DFT results

| Crystal | Space group | Case | Theory | Result |
|---|---|---|---|---|
| ScHgGaAl | Pmmm | - | WC+SOC | calculated bandgap 0.00 eV |
| TiGeSi2O8 | Immm, No. 71 | (001) biaxial strain, ε = +0.8% | PBEsol | V/N 9.0 Å³ per atom |